crystal	symmetry	case	theory	T_C (HSE06, energy mapping) [K]	experiment
calcite-type VBO3	R-3c, no. 167	-	HSE06 fit to orders, Monte Carlo	27	Curie temperature = 32.5 K (calcite type)
MnFeO3	P-1	transition: Curie	HSE06 fit to orders, Monte Carlo	453	MnFeO3 (Ia-3): Curie temperature = 40 K (approximate)
CrSeI	Pmmn	transition: Curie	HSE06 fit to orders, Monte Carlo	173	-
RbFeO2	Cc	transition: Curie	HSE06 fit to orders, Monte Carlo	788	-
rhombohedral SrLaMnRhO6	R3, no. 146	couplings: orders-hse06, transition: Curie, tesla: 5	HSE06 fit to orders, Monte Carlo	87	-
orthorhombic VOF	Pmn21, no. 31	-	HSE06 fit to orders, Monte Carlo	108	-
Fe3MoO6	R-3	transition: Curie	HSE06 fit to orders, Monte Carlo	680	-
monoclinic Fe2TiO4	C2/m, no. 12	transition: Curie	HSE06 fit to orders, Monte Carlo	45	Fe2TiO4 (spinel, Fd-3m): Curie temperature = 142 K